With r²SCAN, we obtain for C on O's site next to F on O's site in monoclinic HfO2 [P21/c] a lowest energy found at a separation of 3.56 Å relative to the nearest-neighbor pair (charge state -1) of 0.29 eV, a lowest energy found at a separation of 4.03 Å relative to the nearest-neighbor pair (charge state -1) of 0.17 eV, a lowest energy found at a separation of 4.17 Å relative to the nearest-neighbor pair (charge state -1) of 0.23 eV, a lowest energy found at a separation of 4.26 Å relative to the nearest-neighbor pair (charge state -1) of 0.05 eV, a lowest energy found at a separation of 4.61 Å relative to the nearest-neighbor pair (charge state -1) of 0.36 eV and a lowest energy found at a separation of 4.72 Å relative to the nearest-neighbor pair (charge state -1) of 0.38 eV.
Calculations on V_Ga in silver mercury gallium sulfide (AgHg₂GaS₄) [I4̄2m] with r2SCAN with HSE06 band edges (remark: further charges may be stable) yield a (+1/+3) thermodynamic transition level above the valence band edge of 0.58 eV, a (+1/+3) thermodynamic transition level below the conduction band edge of 0.61 eV, a (−1/+1) thermodynamic transition level above the valence band edge of 0.81 eV, a (−1/+1) thermodynamic transition level below the conduction band edge of 0.37 eV, a (−3/−1) thermodynamic transition level above the valence band edge of 1.12 eV and a (−3/−1) thermodynamic transition level below the conduction band edge of 0.07 eV.